Calculated properties

## SmEr9Bi2Pt2Sn7Ge2SiO42 (C2/m), temperature: 300
Boltzmann equation in r2SCAN results
average κL (r2SCAN, 300 K): 2.17 W/m·K
mean relative phonon linewidth at 300 K (r2SCAN): 4.4 %
wave-like tunneling fraction of the lattice thermal conductivity at 300 K from the Boltzmann transport equation with r2SCAN: 33.03 %

## Al1 Li1 N4 Si1 W1 (R3m), temperature: 300
Boltzmann equation in r2SCAN results
average κL (r2SCAN, 300 K): 104.2 W/m·K
average phonon linewidth-to-frequency ratio at 300 K from the Boltzmann transport equation with r2SCAN: 0.30 %
wave-like tunneling fraction of the lattice thermal conductivity at 300 K from the Boltzmann transport equation with r2SCAN: 0.18 %

## CoS (cobalt(II) sulfide) (P63mc), temperature: 300
Boltzmann equation in r2SCAN results
remark: without scattering by spins
average κL (r2SCAN, 300 K): 42.5 W/m·K
r2SCAN BTE phonon thermal conductivity κph in the direction of poorest heat conduction at 300 K: 40.33 W/m·K
max-to-min anisotropy ratio of the phonon thermal conductivity at 300 K from r²SCAN BTE calculations: 1.08

## zirconium tungsten nitride (ZrW2N4) (Pbcn), temperature: 300
Boltzmann equation in r2SCAN results
average κL (r2SCAN, 300 K): 26.1 W/m·K
r2SCAN BTE phonon thermal conductivity κph in the direction of poorest heat conduction at 300 K: 10.12 W/m·K
max-to-min anisotropy ratio of the phonon thermal conductivity at 300 K from r²SCAN BTE calculations: 3.66
average phonon linewidth-to-frequency ratio at 300 K from the Boltzmann transport equation with r2SCAN: 0.30 %
wave-like tunneling fraction of the lattice thermal conductivity at 300 K from the Boltzmann transport equation with r2SCAN: 0.77 %